First-principles data

A sheet of WMo2ReS8 (-1% uniaxial strain along a shortest lattice vector) was studied in DFT (LDA), where its electronic DOS in a window of about ±0.2 eV centered on the Fermi energy equals 0.448 states/eV per atom.
TiAg2Al (Fm-3m, No. 225) was studied in DFT-r2SCAN, where its electronic DOS in a window of about ±0.2 eV centered on the Fermi energy equals 0.506 states/eV per atom and its mean Fermi speed equals 4.347 10⁵ m/s.
IrPb2 (Fm-3m, No. 225) was studied in LDA (VWN), where its electronic DOS in a window of about ±0.2 eV centered on the Fermi energy equals 0.419 states/eV per atom and its mean Fermi speed equals 7.383 10⁵ m/s.
Within OFR2, Ti7Mn2 (C2/m, No. 12) (ε_biax = -1.6% in the (001) plane) is found to have an electronic DOS in a window of about ±0.2 eV centered on the Fermi energy of 0.979 states/eV per atom, a strain energy per atom of 6.465 meV per atom and a half-trace of the in-plane stress tensor (compression negative) of -4.411 GPa.
Mn5Co (P-62m, No. 189) ([0001]–[11-20] shear strain: +3%) was studied in DFT-r2SCAN, where its electronic DOS in a window of about ±0.2 eV centered on the Fermi energy equals 1.220 states/eV per atom, its strain energy per atom equals 4.259 meV per atom and its shear stress equals 4.275 GPa.
MnP-type ZrTe (Pnma, No. 62) was studied in DFT-PBEsol, where its electronic DOS in a window of about ±0.2 eV centered on the Fermi energy equals 0.409 states/eV per atom.
Within DFT-PBEsol, TiNi2Ga (P4/mmm, No. 123) is found to have an electronic DOS in a window of about ±0.2 eV centered on the Fermi energy of 0.795 states/eV per atom and a mean Fermi speed of 2.678 10⁵ m/s.
CdHg2ZnO4 (Cmmm) was studied in DFT-r2SCAN, where its electronic DOS in a window of about ±0.2 eV centered on the Fermi energy equals 0.141 states/eV per atom.
Ti4InGaC2 (R-3m, No. 166) was studied in DFT-HSE06, where its electronic DOS in a window of about ±0.2 eV centered on the Fermi energy equals 0.242 states/eV per atom.
Within DFT (LDA), ordered AlSe0.2S0.8 (Immm, No. 71) (same cell size and shape as Sc5SeS4) is found to have an electronic DOS in a window of about ±0.2 eV centered on the Fermi energy of 0.433 states/eV per atom.
Within AM05+U, NaNi2Ga (P63/mmc, No. 194) is found to have an electronic DOS in a window of about ±0.2 eV centered on the Fermi energy of 0.593 states/eV per atom.
Within DFT (LDA), Y4SeO2 (R-3m, No. 166) is found to have an electronic DOS in a window of about ±0.2 eV centered on the Fermi energy of 0.530 states/eV per atom.
Within LAK, Ta4N5 (I4/m, No. 87) (-4.5% uniaxial strain parallel to [100]) is found to have an electronic DOS in a window of about ±0.2 eV centered on the Fermi energy of 0.147 states/eV per atom.
Within DFT-r2SCAN, LaYFe2CSi2 (Cm) (-1.2% uniaxial strain along [010]) is found to have an electronic DOS in a window of about ±0.2 eV centered on the Fermi energy of 0.413 states/eV per atom, a strain energy per atom of 1.484 meV per atom and a uniaxial stress (+ tensile, − compressive) of -2.309 GPa.
Zr3AlN (Cmcm) (+1.6% biaxial strain in the (010) plane) was studied in DFT-PBEsol, where its electronic DOS in a window of about ±0.2 eV centered on the Fermi energy equals 0.607 states/eV per atom, its strain energy per atom equals 7.011 meV per atom and its half-trace of the in-plane stress tensor (compression negative) equals 4.249 GPa.
Within DFT-r2SCAN, CrFeH (Pmma, No. 51) (ε_biax = -0.75% in the (100) plane) is found to have an electronic DOS in a window of about ±0.2 eV centered on the Fermi energy of 0.720 states/eV per atom, a strain energy per atom of 1.657 meV per atom and a half-trace of the in-plane stress tensor (compression negative) of -4.678 GPa.
Fe2MnPdNi4 (P4/mmm, No. 123) was studied in DFT-PBEsol, where its electronic DOS in a window of about ±0.2 eV centered on the Fermi energy equals 1.053 states/eV per atom, its spin polarisation near the Fermi level equals -10.85 %, its maximum site-projected spin moment equals 2.964 μ_B, its MAE (positive for easy axis) equals 0.040 meV per atom, its K_MCA (> 0 for an easy axis) equals 0.570 MJ/m³ and its orbital contribution to the magnetic moment of the most magnetic element equals 0.062 μ_B.
RuCuO3 (R-3) (on the lattice of FeCuO3) was studied in DFT-PBEsol, where its electronic DOS in a window of about ±0.2 eV centered on the Fermi energy equals 0.622 states/eV per atom.
Sn2As2Se (R-3m) was studied in r2SCAN+D3(BJ), where its electronic DOS in a window of about ±0.2 eV centered on the Fermi energy equals 0.495 states/eV per atom.
MoRh3Al2 (P4/mmm, No. 123) (-1.5% uniaxial strain parallel to [001]) was studied in DFT (LDA) (remark: doubtful: the average over energy may be far from the value at the Fermi level itself, and can even change the other way), where its electronic DOS in a window of about ±0.2 eV centered on the Fermi energy equals 0.361 states/eV per atom.
Within DFT-PBEsol, Ru2NiAl2 (I4mm, No. 107) (-1.2% uniaxial strain parallel to [001]) is found to have an electronic DOS in a window of about ±0.2 eV centered on the Fermi energy of 1.086 states/eV per atom, a strain energy per atom of 0.939 meV per atom and a uniaxial stress (+ tensile, − compressive) of -2.035 GPa.
FePtGa2 (P4/mmm, No. 123) was studied in DFT-r2SCAN (remark: doubtful: it relaxed to a cell whose proportions differ from the given one's by over 8%), where its electronic DOS in a window of about ±0.2 eV centered on the Fermi energy equals 0.417 states/eV per atom, its mean Fermi speed equals 5.343 10⁵ m/s, its spin polarisation near the Fermi level equals -4.23 % and its maximum site-projected spin moment equals 2.441 μ_B.
Within WC, TaMnGa (I4mm, No. 107) is found to have an electronic DOS in a window of about ±0.2 eV centered on the Fermi energy of 1.018 states/eV per atom, a mean Fermi speed of 2.006 10⁵ m/s, a spin polarisation near the Fermi level of 3.33 % and a maximum site-projected spin moment of 0.389 μ_B.
PdNi2Si4 (R-3m, No. 166) was studied in DFT-r2SCAN, where its electronic DOS in a window of about ±0.2 eV centered on the Fermi energy equals 0.257 states/eV per atom.